Simulation summary

chalcopyrite copper gallium diselenide, (110) slab, 7.9 Å film by LDA => ionization potential 5.3 eV
As2LaRu2 (space group I4/mmm, no. 139), neutral La vacancy defect, 25-atom cell, from the pure elements by r2SCAN => defect formation energy 3.5 eV
ordered Ta0.5Nb0.5C (space group P-6m2, no. 187) by PBE => lattice constant a 3.144 Å, lattice constant c 10.73 Å
Ba2AlNbO6 (space group P4/mmm), neutral O vacancy (next to 2 Nb), 30-atom cell, from the pure elements by PBEsol (remark: doubtful: it includes the strain energy of another functional's geometry) => defect formation energy 5.6 eV
2H-tungsten diselenide by HSE06 => computed widest gap near the Fermi level 1.532 eV, computed gap between filled and empty levels 1.532 eV [expt.: band gap = 1.21 eV (indirect, bulk)]
rock-salt MgSe (space group Fm-3m) by LDA => energy of formation -1.3 eV per atom [expt.: formation enthalpy = -272 kJ/mol (NaCl type (B1), 298 K)]
C6Si5Sn (space group P3m1, no. 156) by PBEsol => elastic constant C13 61.40 GPa, elastic constant C33 497.1 GPa, elastic constant C44 128.7 GPa
AsIn3P2 (space group Imm2, no. 44), (010) slab, 19.2 Å film by PBE => ionization potential 5.0 eV
ordered NiGe0.5Si0.5 (space group Pmm2, no. 25) by PBE => volume 13 Å³ per atom
zinc-blende cadmium oxide, neutral Cd vacancy defect, 32-atom cell by r2SCAN => computed widest gap near the Fermi level 0.204 eV, computed gap between filled and empty levels 0.000 eV [expt.: undoped CdO (phase not stated): optical gap = 2.1 eV (table mostly from optical gaps)]
Sc2SeTe2, 2D form by PBE (remark: doubtful) => ionization potential 5.4 eV
ordered AlSe0.25S0.75 (space group P3m1, no. 156), neutral Se self-interstitial, 32-atom cell by PBE+rVV10L => computed widest gap near the Fermi level 1.066 eV, computed gap between filled and empty levels 1.066 eV
Ge2SSe3Sn2 (space group R3m, no. 160), neutral S antisite on the Sn site (next to 3 Se), 32-atom cell, from the pure elements by LDA (remark: doubtful: it includes the strain energy of another functional's geometry) => defect formation energy 2.0 eV
Al4As2PSb (space group R3m, no. 160), neutral As vacancy defect (site 2 of 2), 32-atom cell by PBE (remark: doubtful) => net spin moment of the cell 0.068 μB, largest spin moment on one atom 0.006 μB
CuAu-ordered InAlAs2 (space group P-4m2), neutral As vacancy, 32-atom cell by RPBE (remark: doubtful: the moment doesn't fit the electron count, so bands are partly filled on this k-mesh) => computed widest gap near the Fermi level 0.880 eV, computed gap between filled and empty levels 0.000 eV
ordered GaP0.5As0.5 (space group P3m1, no. 156), neutral As self-interstitial, 36-atom cell by PBE (remark: doubtful: the moment doesn't fit the electron count, so bands are partly filled on this k-mesh) => net spin moment of the cell 0.750 μB, largest spin moment on one atom 0.320 μB